Computed values

Nb₂TaP₃ (No. 8), Cm order with 50% unlike pairs by DFT (PBEsol) -> DOS within ~0.4 eV of EF 0.225 states/eV per atom, energy per atom referenced to the Cm-ordered phase with 25% unlike pairs -0.232 meV/atom
Au₄Ag₂PtNi (No. 123) by vdW-DF -> DOS within ~0.4 eV of EF 0.486 states/eV per atom
Nb₂Ti₄C₃N₃ (No. 6), +1.6% biaxial strain in the (001) plane, other dimensions held by MS2 -> DOS within ~0.4 eV of EF 0.329 states/eV per atom
Mo2Ga5 (P4/mbm) by WC -> DOS within ~0.4 eV of EF 0.495 states/eV per atom
Co₃Ti₃SiGe₂ (No. 189), P-62m order with 67% unlike pairs by DFT (PBE) -> DOS within ~0.4 eV of EF 0.811 states/eV per atom, spin polarization around the Fermi energy 4.98 %, largest local magnetic moment (spin contribution) 0.255 μ_B, relative energy vs. P-6 ordering -14.90 meV/atom
In₆N₅P (No. 156), -1.6% biaxial strain in the (0001) plane by LAK -> DOS within ~0.4 eV of EF 0.052 states/eV per atom
NbTa₂VO₈ (No. 65), -3% biaxial strain in the (010) plane, other dimensions held by DFT (PBEsol) -> DOS within ~0.4 eV of EF 0.449 states/eV per atom, spin polarization around the Fermi energy 22.96 %, largest local magnetic moment (spin contribution) 1.807 μ_B, average in-plane stress (tensile positive) -20.71 GPa
Ga₄Ti₅ (No. 193) by PW91 -> DOS within ~0.4 eV of EF 1.081 states/eV per atom
Ni₉Pt₂Fe (No. 123) by DFT (PBEsol) -> DOS within ~0.4 eV of EF 1.262 states/eV per atom, spin polarization around the Fermi energy -50.31 %, largest local magnetic moment (spin contribution) 2.823 μ_B
WMoIrO9 (P4mm), at 6 GPa by DFT (LDA) (remark: doubtful: the average over energy may be far from the value at the Fermi level itself, and can even change the other way) -> DOS within ~0.4 eV of EF 0.285 states/eV per atom
CuSi₄ (No. 68) by DFT (PBE) -> DOS within ~0.4 eV of EF 0.320 states/eV per atom
TaNbW2S8 (P1), -2% biaxial strain in the (100) plane by r²SCAN+D3(BJ) (remark: doubtful: the average over energy may be far from the value at the Fermi level itself, and can even change the other way) -> DOS within ~0.4 eV of EF 0.392 states/eV per atom
Zr3WMo2N6 (P3m1), at 20 GPa by DFT (PBE) -> DOS within ~0.4 eV of EF 0.416 states/eV per atom
MgZn2-type Ru₂Y by LAK -> DOS within ~0.4 eV of EF 0.989 states/eV per atom
Ti7C3N4 (I4mm) by WC -> DOS within ~0.4 eV of EF 0.313 states/eV per atom
NbZrF₆ (No. 139), on the lattice of ZrVF6 by DFT (PBEsol) (remark: doubtful) -> DOS within ~0.4 eV of EF 0.733 states/eV per atom